Simulation summary

When a neutral As vacancy in InAl2NAs2 (I-4m2) (30-atom cell, from the pure elements) is calculated with r2SCAN meta-GGA, the E_f is 1.24 eV. We ran DFT (PBEsol) on the (0001) surface of hexagonal Pd-In compound Pd3In (P63/mmc) (slab thickness = 15.9 Å) and found that its E_surf is 1.43 J m⁻². When P substituting for Se (site 3 of 7) in Ga5Al3Se7S (P3m1) (14.3% P) is calculated with DD-r2SCANH (remark: doubtful), the net magnetic moment of the simulation cell (spin only) is 0.125 Bohr magnetons and the maximum local spin moment is 0.080 Bohr magnetons. We ran r2SCAN+rVV10 on the (001) surface of Ta6Cr5Mn (Immm) (13.0 Å film) and found that its E_surf is 3.43 J m⁻². When orthorhombic Al3N2P (Cmc21) is calculated with DFT (PBEsol), the incompressibility is 152 GPa. When a lead substitutional on platinum in tetragonal Pt2Si (platinum silicide) (I4/mmm) (1 of 16 replaced) is calculated with optB86b-vdW (remark: doubtful: it includes the strain energy of another functional's geometry), the substitution energy is 3.93 eV. When the (110) surface of Ag4Sn (I4/m) (4.6 Å film) is calculated with MS-PBEl (remark: doubtful), the density of states within about 0.2 eV of the Fermi energy is 0.429 states/eV per atom. In the lab, bulk CdSe (P63mc) shows a band gap of 1.7 eV (bulk). We ran r2SCAN+D4 on the (10-10) surface of hexagonal CdSe (slab thickness = 14.9 Å) and found that its calculated minimum direct energy gap is 1.440 eV. When rhombohedral Cu4GaP10 (copper gallium phosphide) (R3m) is calculated with MS-PBEl, the density of states within about 0.4 eV of the Fermi energy is 0.339 states/eV per atom. When the (10-11) surface of rhombohedral W-Ni compound W6Ni7 (R-3m) (slab thickness = 8.0 Å) is calculated with r2SCAN+rVV10, the density of states within about 0.2 eV of the Fermi energy is 1.031 states/eV per atom. When the (101) surface of tetragonal Ti-Mo-Co compound Ti3MoCo2 (P4/mmm) (slab thickness = 11.4 Å) is calculated with DFT (PBEsol), the WF is 4.18 eV. We ran r2SCAN meta-GGA on the (110) surface of tetragonal Mo-Cr compound Mo4Cr5 (I4/mmm) (slab thickness = 6.3 Å) and found that its density of states within about 0.2 eV of the Fermi energy is 1.038 states/eV per atom. When a copper substitutional on iron (next to 4 Co, 4 Fe, 2 Ni and 2 Pt) in orthorhombic Fe-Co-Pt-Ni compound Fe4CoPtNi2 (Pmm2) (1 of 16 replaced) is calculated with vdW-DF (remark: doubtful: it includes the strain energy of another functional's geometry), the substitution energy is 0.42 eV. When the (001) surface of tetragonal Mg-Rh-Zn compound MgRhZn (I4/mmm) (slab thickness = 6.8 Å) is calculated with DFT-LDA, the WF is 3.56 eV. We ran HSE06 hybrid DFT on the (101) surface of tetragonal Ra2TeH2 (I4/mmm) (slab thickness = 12.7 Å) and found that its VBM depth below vacuum is 2.94 eV. When the (10-10) surface of hexagonal Mg-Bi compound Mg5Bi (P-62m) (slab thickness = 4.8 Å) is calculated with DFT (PBEsol), the WF is 3.57 eV. When the (001) surface of orthorhombic Ti-Nb-Al compound Ti2NbAl9 (Immm) (slab thickness = 17.2 Å) is calculated with HSE12s, the density of states within about 0.2 eV of the Fermi energy is 0.380 states/eV per atom. We ran SevenNet-l3i5+D3(BJ) (machine-learned potential) on monoclinic Y4N2Br3Cl3 (Cm) and found that its polycrystalline transverse sound velocity is 1.994 km/s and its elastic Debye temperature θD is 228.6 K. When a neutral O vacancy (site 3 of 3) in keatite (SiO2) (P43212) (36-atom cell, O-rich) is calculated with r2SCAN meta-GGA, the E_f is 5.70 eV. When a nickel substitutional on cobalt in orthorhombic La5Co2Te (lanthanum cobalt telluride) (Fmmm) (1 of 8 replaced) is calculated with DFT (PBEsol) (remark: doubtful: the cells may differ in a second way, such as a distortion that only some of them made, so their differences needn't come from the stated change), the unit-cell parameter a is 10.94 Å, the unit cell dimension b is 11.52 Å, the c-axis length is 13.44 Å, the average distance from the dopant site to its 9 nearest neighbors is 3.054 Å and the relative change in volume per atom is 0.971 %. We ran HSE06 hybrid DFT on the (10-10) surface of Sc3IrGa5 (P-62m) (17.1 Å film) and found that its density of states within about 0.2 eV of the Fermi energy is 0.367 states/eV per atom. When As substituting for O (3-fold site) in cotunnite HfO2 (Pnma) (1 in 16) is calculated with DFT (PBEsol), the net magnetic moment of the simulation cell (spin only) is 1 Bohr magnetons and the maximum local spin moment is 0.345 Bohr magnetons. We ran MACE-MPA-0 (machine-learned potential) on a neutral missing indium atom (10-fold site) in tetragonal Ca-Pd-In compound CaPd2In7 (I4/mmm) (30-atom supercell, referenced to the pure elements) and found that its E_f is 1.49 eV. When triclinic HfW3C4 (hafnium tungsten carbide) (P-1) is calculated with SCAN+rVV10, the density of states within about 0.4 eV of the Fermi energy is 0.336 states/eV per atom.